First-principles data

a-InGaZnO4 cooled at a rate of 270 × 10¹² K/s, O atom (bonded to 3 In and 1 Zn; 3.49 Å from the defect) at an O vacancy (charge 0; the missing O was bonded to 2 In and 2 Zn; nearest metals Zn at 1.5 Å, Zn at 1.9 Å, In at 1.9 Å, In at 2.4 Å and Ga at 3.5 Å) by r²SCAN (remark: such values missed their lab check; a learned potential made the glass) -> quadrupole coupling C_Q of ¹⁷O 3.30 MHz, field-gradient asymmetry η 0.83